Computed values

Q: What does ωB97X-D3(BJ) give for gaseous Pt(CO)3(NH3)⁺ (doublet, cation of: amminetricarbonylplatinum)?
A: The sum of Hirshfeld atomic spin populations over the NH3 ligand is 0.08.